{"compound": "substitutional La_Hf defect at the (100) 180° domain wall of Pca2_1 HfO2", "system": "defect of charge -1 at (0, 0, 0) in paraelectric parent coordinates, one per 51 Å² of wall, tetragonal pattern unreversed, polar layers unshifted, oxygen staying within its cation tetrahedron as the wall advances", "method": "HSE06 on r²SCAN+rVV10 geometries", "remark": "not checked against measurements; the wall slides freely from some places; the fixed cell favours places midway through a step; depends on the cell's width; uncorrected for its images' field, which can attract the wall", "highest overall climb for the wall to pass the defect (easier direction) [eV]": 0.506, "highest overall climb for the wall to pass the defect (harder direction) [eV]": 0.512}
{"compound": "complex of B-for-Al and Sc-for-Al substitutions at a (10-10)-plane 180° domain wall in the wurtzite phase of AlN", "system": "zigzag IDB*, defect charge 0 e, positions (0.333, 0.667, 0) and (-0.333, 0.333, -0.5) in fractions of the non-polar parent unit cell, 1 defect/93 Å² of domain wall, wall constrained to stay flat while moving", "method": "HSE06 on r²SCAN+rVV10 geometries", "remark": "not checked against measurements", "highest overall climb for the wall to pass the defect (easier direction) [eV]": 3.200, "highest overall climb for the wall to pass the defect (harder direction) [eV]": 3.324, "barrier for the same area of wall without the defect [eV]": 3.071}
{"compound": "substitutional N_O defect at the (010) 180° domain wall of Pca2_1 Hf0.5Zr0.5O2", "system": "with the tetragonal pattern kept and the polar layers in register, cations ordered in planes that alternate along c, at +1% biaxial strain across the polar axis, charge -1, defect at (0.25, 0.75, 0.25) of the non-polar parent's cell, 3-fold O site, one defect per 53 Å² of wall, wall moving with oxygen staying in its cation tetrahedron", "method": "r²SCAN+rVV10", "remark": "not checked against measurements; the wall slides freely from some places; uncorrected for its images' field, which can attract the wall", "highest overall climb for the wall to pass the defect (easier direction) [eV]": 0.331, "highest overall climb for the wall to pass the defect (harder direction) [eV]": 0.342}
{"compound": "V_O at the 180° (100) DW in polar o-phase HfO2 (Pca2_1)", "system": "defect of charge +2 at the 3-coordinated O site (0.25, 0.75, 0.25) in paraelectric parent coordinates, one per 51 Å² of wall, tetragonal pattern unreversed, polar layers unshifted, oxygen staying within its cation tetrahedron as the wall advances", "method": "PBEsol on r²SCAN+rVV10 geometries", "remark": "not checked against measurements; the defect changes its form as the wall passes; a layer can be half reversed, so the wall's places are only nominal; the wall slides freely from some places; the fixed cell favours places midway through a step; depends on the cell's width; a well on the path isn't counted; uncorrected for its images' field, which can attract the wall", "highest overall climb for the wall to pass the defect (easier direction) [eV]": 0.886, "highest overall climb for the wall to pass the defect (harder direction) [eV]": 0.893}